r²SCAN+rVV10 predicts that the band of the rock of CH3 bonded to Si (the highest in wavenumber of 3 such; 3 modes per cell) at the reacting site after the step O-H* + SiMe3(NMe2) → O-SiMe3* + HNMe2 on α-quartz SiO₂(101̄0) slab with vicinal silanols at 7.6 per nm² (1.3 nm² supercell) (remark: such values missed their lab check in r2SCAN+rVV10; the product may have lower forms) has a harmonic vibrational frequency of the band's lowest mode of 861 cm-1 and a harmonic vibrational frequency of the band's highest mode of 869 cm-1.